Computed values

Compound	Space group	Functional	n∞	High-frequency dielectric constant ε∞	n at 589 nm	Long-wavelength birefringence	Δn at 589 nm	Direct absorption onset at α = 1 μm⁻¹ [eV]
Cm2GeBr2	P-3m1	r²SCAN+rVV10 shifted to the HSE06 gap	3.51	12.3	2.47	1.110	1.350	0.71